DFT results

[GGA-PBEsol] non-polar orthorhombic (Pbcn) Hf0.5Zr0.5O2 with S on 3.12% of the anion sites, σ = 0, single SQS configuration, Hf16Zr16O62S2 (remark: not checked against measurements): total energy relative to the ferroelectric orthorhombic phase (Pca21) = 53.1 meV per formula unit